{"compound": "GaTiMn2", "space_group": "P4/mmm", "method": "r2SCAN meta-GGA", "unscreened Drude plasma energy [eV]": 3.38, "minimum principal-axis bare plasma energy ħω_p,min [eV]": 2.67, "energy of the lowest plasmon mode [eV]": 18.19, "solar absorptance αs (opaque) [%]": 43, "visible light transmittance of a 10 nm film [%]": 22, "width of the hyperbolic region [eV]": 0.00}
{"compound": "SrAl2Sn2", "space_group": "P-3m1", "method": "r2SCAN meta-GGA", "unscreened Drude plasma energy [eV]": 1.85, "minimum principal-axis bare plasma energy ħω_p,min [eV]": 1.24, "energy of the lowest plasmon mode [eV]": 12.66, "solar absorptance αs (opaque) [%]": 54, "visible light transmittance of a 10 nm film [%]": 19, "width of the hyperbolic region [eV]": 0.00}
{"compound": "NbCo4Ag", "space_group": "F-43m", "method": "r2SCAN meta-GGA", "unscreened Drude plasma energy [eV]": 3.37, "plasmonic figure of merit −ε′/ε″ at 633 nm": 0.12, "solar absorptance αs (opaque) [%]": 38, "visible light transmittance of a 10 nm film [%]": 19, "mean imaginary part of the interband dielectric function from 800 to 2500 nm": 50}
{"compound": "CaScSb", "space_group": "I4/mmm", "method": "r2SCAN+rVV10", "unscreened Drude plasma energy [eV]": 2.40, "minimum principal-axis bare plasma energy ħω_p,min [eV]": 1.16, "energy of the lowest plasmon mode [eV]": 13.46, "solar absorptance αs (opaque) [%]": 65, "visible light transmittance of a 10 nm film [%]": 49, "width of the hyperbolic region [eV]": 0.09}
{"compound": "La6Ru2Pd", "space_group": "C2/m", "method": "r2SCAN meta-GGA", "unscreened Drude plasma energy [eV]": 3.37, "minimum principal-axis bare plasma energy ħω_p,min [eV]": 2.80, "energy of the lowest plasmon mode [eV]": 10.52, "solar absorptance αs (opaque) [%]": 45, "visible light transmittance of a 10 nm film [%]": 23, "width of the hyperbolic region [eV]": 0.00}
{"compound": "Ga5Pd2Mg5", "space_group": "C2/m", "method": "r2SCAN meta-GGA", "unscreened Drude plasma energy [eV]": 5.73, "minimum principal-axis bare plasma energy ħω_p,min [eV]": 4.94, "energy of the lowest plasmon mode [eV]": 13.20, "plasmonic figure of merit −ε′/ε″ at 633 nm": 0.66, "solar absorptance αs (opaque) [%]": 27, "visible light transmittance of a 10 nm film [%]": 19}
{"compound": "Al2Au3Zr2", "space_group": "C2/m", "method": "r2SCAN meta-GGA", "unscreened Drude plasma energy [eV]": 2.73, "minimum principal-axis bare plasma energy ħω_p,min [eV]": 1.89, "energy of the lowest plasmon mode [eV]": 13.78, "solar absorptance αs (opaque) [%]": 44, "visible light transmittance of a 10 nm film [%]": 20, "width of the hyperbolic region [eV]": 0.00}
{"compound": "ZrAg2Zn3", "space_group": "P4/mmm", "method": "r2SCAN meta-GGA", "unscreened Drude plasma energy [eV]": 5.67, "minimum principal-axis bare plasma energy ħω_p,min [eV]": 4.40, "energy of the lowest plasmon mode [eV]": 12.94, "plasmonic figure of merit −ε′/ε″ at 633 nm": 1.1, "solar absorptance αs (opaque) [%]": 31, "visible light transmittance of a 10 nm film [%]": 39}
{"compound": "In5Ba2Ge3", "space_group": "P-4m2", "method": "r2SCAN meta-GGA", "unscreened Drude plasma energy [eV]": 4.06, "minimum principal-axis bare plasma energy ħω_p,min [eV]": 1.04, "energy of the lowest plasmon mode [eV]": 11.00, "plasmonic figure of merit −ε′/ε″ at 633 nm": 0.10, "solar absorptance αs (opaque) [%]": 36, "visible light transmittance of a 10 nm film [%]": 18}
{"compound": "IrRu2W", "space_group": "Amm2", "method": "r2SCAN meta-GGA", "unscreened Drude plasma energy [eV]": 4.66, "minimum principal-axis bare plasma energy ħω_p,min [eV]": 4.60, "solar absorptance αs (opaque) [%]": 37, "visible light transmittance of a 10 nm film [%]": 9, "width of the hyperbolic region [eV]": 0.00, "mean imaginary part of the interband dielectric function from 800 to 2500 nm": 47}
{"compound": "Al2PtPd3Y2", "space_group": "P3m1", "method": "r2SCAN meta-GGA", "unscreened Drude plasma energy [eV]": 4.85, "minimum principal-axis bare plasma energy ħω_p,min [eV]": 3.76, "energy of the lowest plasmon mode [eV]": 12.96, "plasmonic figure of merit −ε′/ε″ at 633 nm": 0.82, "solar absorptance αs (opaque) [%]": 36, "visible light transmittance of a 10 nm film [%]": 50}
{"compound": "RuScY2", "space_group": "Pnma", "method": "r2SCAN meta-GGA", "unscreened Drude plasma energy [eV]": 1.76, "energy of the lowest plasmon mode [eV]": 12.18, "solar absorptance αs (opaque) [%]": 44, "visible light transmittance of a 10 nm film [%]": 23, "width of the hyperbolic region [eV]": 0.00, "mean imaginary part of the interband dielectric function from 800 to 2500 nm": 39}